Simulation summary

| compound | space group | case | method | remark | Os-rich equilibrium activation enthalpy of diffusion via V_Os, with its most stable site as the zero of energy [eV] | activation energy for Os-vacancy-mediated diffusion at equilibrium under Al-rich conditions, referenced to the most stable site [eV] |
|---|---|---|---|---|---|---|
| OsAl | Pm-3m, cubic | solute Fe atoms, Δμi ≤ 0 and vacancy E_f ≥ 0 as the only bounds on the rich limits, no limits from other compounds | RPBE on r2SCAN geometries | the same calculation in r2SCAN missed its lab check; this route is in doubt | 3.95 | 3.11 |